{"compound": "α-quartz SiO2", "space_group": "P3221", "system": "C on O's site next to P on Si's site, charge +1, spin 1, about C1 symmetry, nucleus: O with 1 P at 1.53 Å and 1 Si at 1.68 Å, 2.65 Å from the atom with the most spin", "method": "hybrid DFT (HSE06)", "Np↑ − Np↓ in the atom's PAW sphere [electrons]": 0.028}
{"compound": "bare TiN(100)", "system": "C atom (in C2H6N; bonded to 3 H and N; one of 2 alike) of reacted Sn(NMe2)4 (split into C6H18N3Sn (on Ti) and C2H6N (on Ti)), coverage 0.86 per nm²", "method": "r²SCAN ΔSCF on r²SCAN+rVV10 geometries", "remark": "its lab check passed, but had no case like this; other products may be lower", "C 1s XPS peak position on a Fermi-referenced binding-energy scale calibrated with one measured line [eV]": 285.96}
{"compound": "bare α-Al2O3(0001)", "system": "reaction Al(acac)* + Hacac(g) → Al(acac)2* + H* (on O) at a top Al atom (originally bonded to 3 O), 1.37 nm² cell", "method": "r²SCAN+rVV10", "remark": "not checked against measurements; a state may be metastable; crowded by its periodic images", "energy change on ligand uptake [eV]": -2.62}
{"compound": "free pair of neutral boron and cobalt atoms", "system": "most stable electronic state found, E = 0 for the dissociated atoms", "method": "scalar-relativistic ωB97M-V", "remark": "not checked against measurements", "interaction potential at an internuclear distance of 0.8 Å [eV]": 46.60, "interaction potential at an internuclear distance of 0.9 Å [eV]": 25.23, "interaction potential at an internuclear distance of 1 Å [eV]": 13.40, "interaction potential at an internuclear distance of 1.1 Å [eV]": 6.629, "interaction potential at an internuclear distance of 1.2 Å [eV]": 2.687, "interaction potential at an internuclear distance of 1.3 Å [eV]": 0.444}